Simulation summary

wurtzite BeSe (P63mc), +3% biaxial strain in the (0001) plane by HSE06@PBE -> theoretical band-gap energy 4.09 eV; vs observed: unstrained BeSe (F-43m): band gap = 4.2 eV